DFT results

| crystal | symmetry | system | functional | remark | WF [eV] |
|---|---|---|---|---|---|
| Ag2In3 | C2/m | (100) surface, 13.5 Å film | rev-vdW-DF2 | - | 4.15 |
| S5 Se1 Ta2 W1 | Cm | two-dimensional (2D) nanosheet, number of layers: 2 | rVV10 | doubtful | 5.86 |